formula  symmetry  theory  rigidity modulus [GPa]  Young's modulus of elasticity [GPa]
AlCu$_{11}$La  C2/m  r2SCAN  42  113